DFT results

Within r2SCAN+U+rVV10, triclinic CrLi2Si4O10 in #2 is found to have a bulk modulus of 38 GPa. rhombohedral Sn3Au2Mn in #160 was studied in r²SCAN, where its energy of formation equals -0.12 eV per atom. Within r²SCAN, the (100) face of monoclinic Mg4La3Sb5O21 in #5 is found to have a surface energy of 1.21 J/m². Within r²SCAN, BaTiO in P2 is found to have an energy of formation of -1.86 eV per atom. Within r²SCAN, L10 NiFe is found to have a magnetisation μ0M in r2SCAN of 1.84 T. Within r2SCAN+rVV10, orthorhombic SnCd3P2S2 in #26 is found to have an energy of formation of -0.47 eV per atom. The (001) face of orthorhombic SnPtSe3 in #62 was studied in r2SCAN+rVV10, where its surface energy equals 0.27 J/m². NiFe2Cl6 in C2 was studied in r2SCAN+U+rVV10, where its volume equals 21.0 Å³ per atom. Within r²SCAN, hexagonal Ru3Mo in #187 is found to have a volume of 14.0 Å³ per atom. Within r²SCAN, trigonal Cr3V2Si in #164 is found to have an energy of formation of -0.18 eV per atom. orthorhombic NbScO3 in #36 was studied in r²SCAN, where its density equals 5.21 g/cm³, its energy above competing phases equals 17 meV/atom and its cohesive energy equals 7.03 eV/atom. Within the learned potential PET-MAD, at its own relaxed structure and not DFT's, triclinic InRbGeCl6 in #2 is found to have a volume in a learned potential, at its own relaxed structure of 29.06 Å³ per atom, a formation energy in a learned potential, at its own relaxed structures of -1.450 eV per atom and an energy above rivals in a learned potential, at its own relaxed structures of 13 meV per atom. Within r²SCAN, orthorhombic ZnPdP2 in #29 is found to have a net moment of 0.00 μB per atom. Within r²SCAN, tetragonal Be5SiB2C in #119 is found to have a net moment of 0.00 μB per atom. Within r2SCAN+U+rVV10, FePdSbO5 in P2/m is found to have an energy of formation of -1.38 eV per atom. Within r²SCAN, monoclinic Ge2ON2 in #15 is found to have a density of 4.28 g/cm³, an energy above competing phases of 104 meV/atom and a cohesive energy of 4.59 eV/atom.